{"compound": "cubic Cu1 Fe5 Se8", "space_group": "F-43m", "method": "PET-OMat-S (machine-learned potential)", "formation energy [eV per atom]": -0.19}
{"compound": "monoclinic Pt1 S2 Se2 W1", "space_group": "Cm", "method": "BEEF-vdW", "remark": "doubtful: it includes the strain energy of another functional's geometry", "formation energy [eV per atom]": -0.26}
{"compound": "tetragonal Br4 I2 Nb1 Rb2", "space_group": "I4/mmm", "method": "DFT-LDA", "remark": "doubtful: it includes the strain energy of another functional's geometry", "formation energy [eV per atom]": -1.47}
{"compound": "trigonal Cd5 Mg1 Se2 Te4", "space_group": "P3m1", "method": "rev-vdW-DF2", "remark": "doubtful: it includes the strain energy of another functional's geometry", "formation energy [eV per atom]": -0.50}
{"compound": "Ag3AsO4", "space_group": "P-43n", "method": "GGA-PBEsol", "formation energy [eV per atom]": -0.57, "measured": "formation enthalpy = -634.3 kJ/mol, or -0.8218 eV/atom (298 K)"}
{"compound": "tetragonal Bi2 Ge1 Hg1", "space_group": "I-42d", "method": "GGA-PBEsol", "formation energy [eV per atom]": 0.20}
{"compound": "monoclinic Cl4 H2 Pb2", "space_group": "P21/c", "method": "LAK", "remark": "doubtful: it includes the strain energy of another functional's geometry", "formation energy [eV per atom]": -0.77}
{"compound": "tetragonal Ag6 Ca1 Si2", "space_group": "P4/mmm", "method": "r2SCAN meta-GGA", "formation energy [eV per atom]": -0.15}
{"compound": "tetragonal Mg5 Si3 Sr2", "space_group": "P4mm", "method": "HSE06 hybrid DFT", "remark": "doubtful: it includes the strain energy of another functional's geometry", "formation energy [eV per atom]": -0.29}
{"compound": "orthorhombic Ba1 Bi4 Mg4 S2 Sr3", "space_group": "Amm2", "method": "r2SCAN meta-GGA", "formation energy [eV per atom]": -1.13}
{"compound": "CaPb2O5", "space_group": "C2/c", "method": "vdW-DF-cx", "remark": "doubtful: it includes the strain energy of another functional's geometry", "formation energy [eV per atom]": -1.49}
{"compound": "hexagonal Nb1 S4 Ta1", "space_group": "P-6m2", "method": "rev-vdW-DF2", "formation energy [eV per atom]": -1.20}